| crystal | symmetry | case | method | remark | result |
|---|---|---|---|---|---|
| SiSF₂ | Pnna | - | r2SCAN+rVV10 | - | mean Bader basin volume (Si) 3.9 Å³; mean Bader basin volume (S) 33.1 Å³; mean Bader basin volume (F) 17.3 Å³ |
| Hf₂ZrPtAu₂Al₃ | Amm2 | - | r²SCAN | - | resistivity times mean free path along worst axis 44.2 ×10⁻¹⁶ Ω m² |
| manganese nickel arsenide MnNiAs | P6̄2m | - | r²SCAN | - | states at the Fermi level 0.37 per eV per atom |
| intermetallic ScPd₆Au | P4/mmm | - | r²SCAN | - | elastic constant (C11) 271 GPa; elastic constant (C12) 90.6 GPa; elastic constant (C13) 145 GPa; elastic constant (C33) 208 GPa; elastic constant (C44) 73.6 GPa; elastic constant (C66) 22.0 GPa |
| V2BC | Cmcm | - | r²SCAN | - | colour CIELAB (L*) 78; colour CIELAB (a*) 3; colour CIELAB (b*) 6; colour CIELAB (C*) 7 |
| C8H8HoNO9 | P-1 | - | r2SCAN+rVV10 | - | formation energy -1.07 eV per atom |
| strontium nickel germanide SrNi₃Ge₂ | P6₃/mmc | - | r²SCAN | - | interband ε2 (0.5 eV) 28; interband ε2 (0.75 eV) 18; interband ε2 (1 eV) 16; interband ε2 (1.25 eV) 13; interband ε2 (1.5 eV) 13; interband ε2 (2 eV) 9.8 |
| scandium bismuth telluride Sc₄Bi₃Te | Cmmm | - | r2SCAN+rVV10 | metallic, and in good metals electrons carry most of the heat | electronic thermal conductivity by Wiedemann Franz at 300 K (r2SCAN) 29 W/(m K); bulk over shear modulus 1.69; longitudinal sound speed 4.03 km/s; transverse sound speed 2.32 km/s; mean sound speed 2.58 km/s; Debye temperature 258 K; minimum lattice thermal conductivity 0.54 W/(m K) |
| lanthanum magnesium iridium germanide LaMgIrGe₂ | I4̄m2 | 193Ir Mössbauer resonance | r²SCAN | - | isomer shift against Ir metal (Ir) -0.46 mm/s |
| V4C3S | P63/mmc | - | r²SCAN | - | magnetic moment 0.00 μB per atom |
| calcium rhodium phosphide Ca₃RhP₂ | Pnma | - | r²SCAN | - | plasma frequency 2.07 eV; rms Fermi velocity 3.49 ×10⁵ m/s; resistivity times mean free path 41.7 ×10⁻¹⁶ Ω m²; lowest plasma frequency 0.54 eV; highest plasma frequency 3.45 eV; resistivity times mean free path along best axis 15.7 ×10⁻¹⁶ Ω m² |
| intermetallic NbAuGaAl | Pmmm | - | r²SCAN | - | field gradient Vzz (Nb) 1.60 ×10²¹ V/m²; field gradient's asymmetry (Nb) 0.47; quadrupole coupling size (Nb) 12.4 MHz; highest NQR line (Nb) 2.03 MHz; field gradient Vzz (Ga) 9.61 ×10²¹ V/m²; field gradient's asymmetry (Ga) 0.11 |